Computed values

Within r2SCAN+rVV10//rev-vdW-DF2, the reaction SiH(CH3)2* → SiHCH3* + CH3* on Mo(110) (remark: not checked against measurements) is found to have a reaction energy at infinite separation of the adsorbed species of -0.72 eV. Within r2SCAN+rVV10//rev-vdW-DF2, CH3C(CH2)CHC(CH2)(CH3)O* dissociation into CH3C(CH)CH2* and CH3C(CH2)O* on Ru(10-15) (remark: not checked against measurements) is found to have a reaction energy at infinite separation of the adsorbed species of -0.85 eV.